DFT results

Task: estimate the r2SCAN+rVV10 result for LiInSnSe4 [I-4].
Answer: crystal density 4.83 g cm⁻³, decomposition energy ΔE_d (compound minus competing phases) 25 meV/atom and cohesive energy 3.40 eV atom⁻¹

Task: estimate the r²SCAN result for KLu2F7 [Cmmm].
Answer: crystal density 5.40 g cm⁻³, decomposition energy ΔE_d (compound minus competing phases) 33 meV/atom and cohesive energy 5.69 eV atom⁻¹